First-principles data

MnAl₅ (P6̄2m); DFT (r2SCAN); formation enthalpy -0.1 eV/atom
CsZn₄As₃ (P4/mmm); DFT (r2SCAN); formation enthalpy -0.4 eV/atom